At the r²SCAN level, N and O on each other's sites in sinoite (Si2ON2) (charge: 0) shows an energy to exchange two nearby atoms of 2.26 eV.

According to r²SCAN with HSE06 band edges, a substitutional S impurity at the N site in wurtzite AlN (P6_3mc) (optimal growth conditions for forming the defect) (remark: further charges may be stable) has a formation energy with Fermi level in mid gap of 1.13 eV.

According to r²SCAN+rVV10, a neutral C vacancy defect in C22H24N4NiO8 (P-1) (2i site at (0.24, 0.18, 0.36), C-rich conditions) has a formation energy of 0.9 eV.

According to HSE06, a random alloy of Cu2ZnSiSe0.417S3.583 (Pmn2_1) has a computed band gap of 2.6 eV.

At the r²SCAN level, the (11-20) surface of LaIr5 (P6/mmm) (outermost layer LaIr3, subsurface 2 Ir) shows a work function of 4.0 eV.

According to r²SCAN+rVV10 with HSE06 band edges, a Ti interstitial in Ba3TiS5 (I4/mcm) (remark: further charges may be stable) has a zero phonon line (hole capture at charge +1) of 1.38 eV, a relaxation energy (hole capture at charge +1) of 0.39 eV, a mean phonon energy (hole capture at charge +1) of 31 meV, a lower bound on the Huang Rhys factor (hole capture at charge +1) of 12.6, a classical barrier to nonradiative capture (hole capture at charge +1) of 0.61 eV and an emission peak if radiative (hole capture at charge +1) of 0.98 eV.

At the HSE06 level, a substitutional In impurity at the Sn site in Ba13Sn8Si6As22 (I-42m) shows a transition level above valence band (+1/0) of 0.20 eV, a transition level below conduction band (+1/0) of 0.98 eV, a transition level above valence band (0/-1) of 0.44 eV and a transition level below conduction band (0/-1) of 0.73 eV.

At the r²SCAN with HSE06 band edges level, a substitutional Li impurity at the Mg site in MgSnP2 (I-42d) (optimal growth conditions for forming the defect) shows a formation energy with Fermi level at valence band top (charge +1) of 1.92 eV, a formation energy with Fermi level at valence band top (charge 0) of 1.72 eV and a formation energy with Fermi level at valence band top (charge -1) of 1.81 eV.